Formula & Space group & Case & Method & me* (G0W0, lightest direction) [m_0] & Assured DOS mass md* for electrons from G₀W₀ [m_0] & G₀W₀ conduction-band complexity factor & Assured Nv*K* for electrons from one-shot GW \\
\hline
KNbF6 & P42/mcm & start: r²SCAN, carriers: electrons & G0W0 from r2SCAN & 43.33 & 11.25 & 0.6 & 0.6 \\